Simulation summary

## amorphous SnO2 gate dielectric on 4H-SiC
DFT-r2SCAN results
remark: a learned potential made the glass
mass density of the insulator: 6.070 g/cm3
gate dielectric optical permittivity ε_opt: 4.115

## amorphous Hf0.7In0.3O1.85 gate dielectric on 4H-SiC
DFT-r2SCAN results
remark: a learned potential made the glass
mass density of the insulator: 8.257 g/cm3
gate dielectric optical permittivity ε_opt: 4.068

## amorphous P2Ti2O9 gate dielectric on GaN
DFT-r2SCAN results
remark: a learned potential made the glass
mass density of the insulator: 2.395 g/cm3
gate dielectric optical permittivity ε_opt: 2.938

## amorphous Si0.6P0.4O2.2 on monolayer WS2
DFT-r2SCAN results
remark: a learned potential made the glass; this method failed its lab check
mass density of the insulator: 2.073 g/cm3
gate dielectric optical permittivity ε_opt: 2.036

## amorphous HfO2 gate dielectric on WSe2 monolayer
DFT-r2SCAN results
remark: a learned potential made the glass; this method failed its lab check
mass density of the insulator: 8.912 g/cm3
gate dielectric optical permittivity ε_opt: 4.128

## amorphous Zr0.8Zn0.2O1.8 on GaN
DFT-r2SCAN results
remark: a learned potential made the glass
mass density of the insulator: 5.345 g/cm3
gate dielectric optical permittivity ε_opt: 4.417

## amorphous Zn0.6Ti0.4O1.02N0.25 gate dielectric on 4H-SiC
DFT-r2SCAN results
remark: a learned potential made the glass
mass density of the insulator: 4.564 g/cm3
gate dielectric optical permittivity ε_opt: 4.824

## amorphous Si0.6Hf0.4O1.22N0.52 gate dielectric on 4H-SiC
DFT-r2SCAN results
remark: a learned potential made the glass
mass density of the insulator: 5.066 g/cm3
gate dielectric optical permittivity ε_opt: 3.381

## amorphous B0.9Al0.1O1.5 gate dielectric on 4H-SiC
DFT-r2SCAN results
remark: a learned potential made the glass
mass density of the insulator: 1.621 g/cm3
gate dielectric optical permittivity ε_opt: 1.967

## amorphous Ta0.9Si0.1O2.45 gate dielectric on Ge
DFT-r2SCAN results
remark: a learned potential made the glass; this method failed its lab check
mass density of the insulator: 6.318 g/cm3
gate dielectric optical permittivity ε_opt: 3.670

## amorphous HfMgO3 gate dielectric on WSe2 monolayer
DFT-r2SCAN results
remark: a learned potential made the glass; this method failed its lab check
mass density of the insulator: 6.857 g/cm3
gate dielectric optical permittivity ε_opt: 3.622

## amorphous Sc0.6Ta0.4O1.9 gate dielectric on GaN
DFT-r2SCAN results
remark: a learned potential made the glass
mass density of the insulator: 5.286 g/cm3
gate dielectric optical permittivity ε_opt: 3.928